We ran r2SCAN-D4//ωB97X-D3(BJ) on the gas-phase ion-pair process e⁻ + Sn(SiH3)2 → Sn(SiH3)⁺ + SiH3⁻ + e⁻ (remark: not checked against measurements) and found that its thermochemical threshold at 0 K is 8.08 eV. When the gas-phase ion-pair formation e⁻ + AuMe(N2) → Au(N2)⁻ + CH3⁺ + e⁻ is calculated with r2SCAN-D4//ωB97X-D3(BJ) (remark: not checked against measurements), the thermochemical threshold at 0 K is 11.27 eV. We ran ωB97M-V//ωB97X-D3(BJ) on the gas-phase dissociative electron attachment e⁻ + CaBr2 → CaBr + Br⁻ (remark: not checked against measurements) and found that its thermochemical threshold at 0 K is 1.14 eV. When the gas-phase dissociative electron attachment e⁻ + SnMe3(NH2) → SnMe2(NH2) + CH3⁻ is calculated with ωB97M-V//ωB97X-D3(BJ) (remark: not checked against measurements), the thermochemical threshold at 0 K is 2.82 eV. When the gas-phase DEA reaction TeI4 + e⁻ → TeI3 + I⁻ is calculated with r2SCAN-D4//ωB97X-D3(BJ) (remark: not checked against measurements), the thermochemical threshold at 0 K is -1.96 eV. When the gas-phase dissociative ionization e⁻ + Mo(EtCp)(CO)(NO) → Mo(EtCp)(CO)⁺ + NO + 2 e⁻ is calculated with r2SCAN-D4//ωB97X-D3(BJ) (remark: not checked against measurements), the thermochemical threshold at 0 K is 9.99 eV. We ran ωB97M-V//ωB97X-D3(BJ) on dissociative electron attachment to gas-phase BiF5 yielding BiF4⁻ + F (remark: not checked against measurements; unsure, as CCSD(T) disagrees) and found that its thermochemical threshold at 0 K is -2.85 eV. We ran r2SCAN-D4//ωB97X-D3(BJ) on the gas-phase dissociative electron attachment e⁻ + Hf(OEt)2 → Hf(OEt) + OEt⁻ (remark: not checked against measurements) and found that its thermochemical threshold at 0 K is 3.35 eV. We ran ωB97M-V//ωB97X-D3(BJ) on the gas-phase dissociative ionization e⁻ + SnF4(NMe3) → SnF3(NMe3) + F⁺ + 2 e⁻ (remark: not checked against measurements) and found that its thermochemical threshold at 0 K is 22.22 eV. We ran PBE0-D3(BJ)//ωB97X-D3(BJ) on the gas-phase ion-pair formation e⁻ + In(MeCp)Me → InMe⁺ + MeCp⁻ + e⁻ (remark: not checked against measurements) and found that its thermochemical threshold at 0 K is 6.86 eV. When the gas-phase DEA reaction PO2Cl + e⁻ → POCl + O⁻ is calculated with r2SCAN-D4//ωB97X-D3(BJ) (remark: not checked against measurements), the thermochemical threshold at 0 K is 3.54 eV. We ran PBE0-D3(BJ)//ωB97X-D3(BJ) on the gas-phase ion-pair formation e⁻ + SiF3(StBu) → SiF2(StBu)⁺ + F⁻ + e⁻ (remark: not checked against measurements) and found that its thermochemical threshold at 0 K is 10.57 eV. When the gas-phase dissociative electron attachment e⁻ + BMe2(NHtBu) → BMe2⁻ + NHtBu is calculated with B2GP-PLYP-D3(BJ)//ωB97X-D3(BJ) (remark: not checked against measurements), the thermochemical threshold at 0 K is 5.51 eV. We ran r2SCAN-D4//ωB97X-D3(BJ) on the gas-phase DEA reaction ReS3 + e⁻ → ReS2 + S⁻ (remark: not checked against measurements) and found that its thermochemical threshold at 0 K is 3.02 eV. When the gas-phase ion-pair process e⁻ + CH3CF2CH3 → CH3CF2⁺ + CH3⁻ + e⁻ (parent molecule: 2,2-difluoropropane) is calculated with r2SCAN-D4//ωB97X-D3(BJ) (remark: not checked against measurements), the thermochemical threshold at 0 K is 11.61 eV. When ion-pair production in the gas phase (e + MnCl2 → MnCl⁺ + Cl⁻ + e) is calculated with PBE0-D3(BJ)//ωB97X-D3(BJ) (remark: not checked against measurements), the thermochemical threshold at 0 K is 8.82 eV. We ran PBE0-D3(BJ)//ωB97X-D3(BJ) on the gas-phase dissociative ionization e⁻ + InMe(OMe) → InMe + OCH3⁺ (rearranged) + 2 e⁻ (remark: not checked against measurements) and found that its thermochemical threshold at 0 K is 9.13 eV. When the gas-phase electron-impact dissociative ionization InHF2 + e⁻ → H⁺ + InF2 + 2e⁻ is calculated with CCSD(T)//ωB97X-D3(BJ) (remark: not checked against measurements), the thermochemical threshold at 0 K is 16.55 eV. When the gas-phase ion-pair formation e⁻ + SbFBr → SbBr⁺ + F⁻ + e⁻ is calculated with ωB97M-V//ωB97X-D3(BJ) (remark: not checked against measurements), the thermochemical threshold at 0 K is 9.19 eV. When the gas-phase dissociative electron attachment e⁻ + SnCpCl3 → SnCpCl2 + Cl⁻ is calculated with PBE0-D3(BJ)//ωB97X-D3(BJ) (remark: not checked against measurements), the thermochemical threshold at 0 K is 0.01 eV. We ran B2GP-PLYP-D3(BJ)//ωB97X-D3(BJ) on the gas-phase dissociative electron attachment e⁻ + ZrF → Zr + F⁻ (remark: not checked against measurements; a ground state's spin is unsure; spin-contaminated; an atom's spin-orbit lowering may be too small) and found that its thermochemical threshold at 0 K is 2.95 eV. When the gas-phase dissociative ionization e⁻ + Mo(NCMe)2 → Mo(NCMe) + MeCN⁺ + 2 e⁻ (NCMe: acetonitrile) is calculated with r2SCAN-D4//ωB97X-D3(BJ) (remark: not checked against measurements; an electronic state is unsure), the thermochemical threshold at 0 K is 12.06 eV. When the gas-phase dissociative ionization e⁻ + SiHMe2 → SiMe2⁺ + H + 2 e⁻ is calculated with B2GP-PLYP-D3(BJ)//ωB97X-D3(BJ) (remark: not checked against measurements), the thermochemical threshold at 0 K is 10.45 eV. We ran PBE0-D3(BJ)//ωB97X-D3(BJ) on the gas-phase ion-pair formation e⁻ + GaH2Me → GaHMe⁺ + H⁻ + e⁻ (remark: not checked against measurements) and found that its thermochemical threshold at 0 K is 9.13 eV.